According to DFT (PBE), IrPt3Si4 (Pm) has an electronic density of states near the Fermi level (within about 0.2 eV) of 0.244 states/eV per atom, a Voigt–Reuss–Hill shear modulus of 79.23 GPa, an E_VRH of 208.6 GPa, a VRH Poisson's ratio of 0.317, a polycrystalline longitudinal elastic wave velocity vl of 4.911 km s⁻¹ and a transverse acoustic velocity vT in polycrystalline form of 2.544 km s⁻¹.
According to DFT (PBE), Ta2MoOs (Fm-3m) has an electronic density of states near the Fermi level (within about 0.2 eV) of 0.269 states/eV per atom and an average vF of 5.212 10⁵ m/s.
At the AM05 level, Ag2AuSn (Fm-3m) (on the lattice of Ag2NiSn) shows an electronic density of states near the Fermi level (within about 0.2 eV) of 0.227 states/eV per atom and an average vF of 11.99 10⁵ m/s.
At the DFT (PBE) level, MnRu6Al (P4/mmm) (on the lattice of MnNi6Al) shows an electronic density of states near the Fermi level (within about 0.2 eV) of 1.013 states/eV per atom, a spin polarization near EF of 3.20 % and a maximum local spin moment of 1.101 μB.
At the PBE+D3(BJ) level, NbReS2Se2 (P-6m2) (+1.5% biaxial strain in the (0001) plane) shows an electronic density of states near the Fermi level (within about 0.2 eV) of 0.717 states/eV per atom, a strain energy of 5.800 meV per atom and a mean in-plane stress (negative in compression) of 3.248 GPa.
At the DFT (PBE) level, LaFeSi (P4/nmm) shows an electronic density of states near the Fermi level (within about 0.2 eV) of 0.948 states/eV per atom.
At the DFT (PBEsol) level, Ru2NiSi6 (I4/mmm) shows an electronic density of states near the Fermi level (within about 0.2 eV) of 0.448 states/eV per atom.
At the PW91 level, γ-TiCu (P4/nmm) (at 20 GPa) shows an electronic density of states near the Fermi level (within about 0.2 eV) of 0.537 states/eV per atom and an average vF of 4.250 10⁵ m/s.